Simulation summary

Formula; Symmetry; System; Functional; Surface energy [J/m2]
Au2InSnBi2; R3m; (11-20) surface, 7.1 Å film; PBEsol; 0.5